{"formula": "tetragonal Ga2Ir", "sg": "P4/mmm", "case": "at the lattice parameters of Ga2Cu", "xc": "PBE", "near-Fermi-level density of states (DOS, window half-width ≈ 0.2 eV) [states/eV per atom]": 0.471, "average Fermi velocity [10⁵ m/s]": 6.757}
{"formula": "orthorhombic Pd2InAl3", "sg": "Fmm2", "xc": "PBEsol", "near-Fermi-level density of states (DOS, window half-width ≈ 0.2 eV) [states/eV per atom]": 0.406}
{"formula": "tetragonal gold(I) fluoride", "sg": "I4/mmm", "xc": "rev-vdW-DF2", "near-Fermi-level density of states (DOS, window half-width ≈ 0.2 eV) [states/eV per atom]": 1.059, "average Fermi velocity [10⁵ m/s]": 1.828}
{"formula": "orthorhombic Ti2SiGe", "sg": "Pmmm", "case": "under uniaxial strain of -3% in the [001] direction", "xc": "LDA", "near-Fermi-level density of states (DOS, window half-width ≈ 0.2 eV) [states/eV per atom]": 0.558, "E_strained − E_unstrained [meV per atom]": 3.273, "uniaxial stress (tension positive) [GPa]": -2.115}